DFT results

| crystal | symmetry | theory | result |
|---|---|---|---|
| K2Mo3As4O20 | #15 | DFT-r2SCAN | Vzz at the K nucleus 2.01 ×10²¹ V/m²; EFG asymmetry parameter η at the K site 0.22; size of the K NMR quadrupolar coupling CQ 2.93 MHz; highest pure quadrupole resonance frequency of potassium 1.48 MHz |
| WNiB2 | #62 | DFT-r2SCAN | average Bader volume of W 12.2 Å3; average Bader volume of Ni 9.5 Å3; average Bader volume of B 7.3 Å3 |
| Na2NpVO6 | C2/m | r2SCAN+U | average Bader volume of Na 8.3 Å3; average Bader volume of Np 14.0 Å3; average Bader volume of V 6.9 Å3; average Bader volume of O 13.8 Å3 |
| NiTiTeO6 | #163 | r2SCAN+U | incompressibility 150 GPa |